formula  space group  case  theory  remark  result  lab value
BaSrHfZrO6  I-4  -  DFT (PBE)  doubtful: the cell and its end members may not have kept one structure  ΔH_mix relative to BaSrHf2O6 (I-42m) and BaSrZr2O6 (I-42m) 0.092 meV per atom  -
MgCd3S2Se2 (010) surface  Cm  4.2 Å slab  DFT (PBEsol)  -  conduction band minimum below the vacuum level 3.7 eV  -
beta-Ga2O3 (100) surface  C2/m  11.9 Å slab  DFT (LDA)  -  theoretical Eg 2.2 eV  bulk Ga2O3 (β, C2/m): optical gap 4.7 eV (single crystal, (100) face, UV transmission)
NiCu3 (11-20) surface  R-3m  7.5 Å slab  DFT (PBE)  -  net spin moment 0.1 μ_B/atom  -
ordered InSe0.75S0.25  Cm  isolated sheet, 2-layer stack  PBE+D3(BJ)  -  ⟨dNN⟩ 2.615 angstrom; thickness between the outermost atoms 13.71 angstrom; average interlayer spacing 8.281 angstrom  -
Ga3As2Sb  Imm2  Fe-on-Ga substitution (next to 2 As and 2 Sb), doped with 6.67% iron  DFT (PBEsol)  doubtful: the moment doesn't fit the electron count, so bands are partly filled on this k-mesh  theoretical HOMO-LUMO energy gap ΔEHL 0.000 eV  -
Ag2CuSn  P21/m  (010) surface, 6.8 Å film  DFT (LDA)  -  N(E) within ~0.2 eV of EF 0.319 states/eV per atom  -
Al4P3Sb  R3m  (11-20) surface, 8.0 Å film  DFT (PBEsol)  -  conduction band minimum below the vacuum level 4.4 eV  -
ordered Ga0.5Al0.5N (010) surface  Cm  4.8 Å slab  PET-OMat-S+D3(BJ) (machine-learned potential)  -  surface formation energy 2.4 J/m²  -
TiTaNbAl9  Cm  -  r2SCAN+rVV10  doubtful: it includes the strain energy of another functional's geometry  ΔH_mix relative to TiNb2Al9 (C2/m) and TiTa2Al9 (C2/m) -0.285 meV per atom  -
VMoN2  P-3m1  neutral Mo vacancy, 36-atom cell  DFT (PBEsol)  -  average outward relaxation of the first-neighbor shell around the defect 0.014 angstrom; maximum host-atom displacement 0.112 angstrom  -
Li2AgCd (100) surface  F-43m  9.2 Å slab  PBE+D3  doubtful: it includes the strain energy of another functional's geometry  surface formation energy 1.0 J/m²  -
TaNbMo2Ir4Si4  Pm  -  DFT (PBE)  -  net spin moment 0.1 μ_B/atom  -
Y2O3 (0001) surface  R-3c  5.1 Å slab  r2SCAN+rVV10  -  theoretical Eg 2.6 eV  bulk Y2O3 (cubic, Ia-3): band gap 5.6 eV
Bi2InSbTe6  -  neutral Te vacancy defect (next to 2 Bi and 1 In) in a sheet, pure-element reservoirs, 20-atom supercell  DFT (PBE)  -  defect formation energy 1.1 eV  -
VW3Si8  Immm  -  SevenNet-0 (machine-learned potential)  -  shear modulus (VRH average) 67.86 GPa; Young's modulus (Voigt–Reuss–Hill average) 184.1 GPa; Poisson's ratio νH in the Hill approximation 0.356; vL (polycrystal) 5.989 km/s; shear sound speed (polycrystalline) 2.829 km/s; Debye temperature from elastic constants 398.0 K  -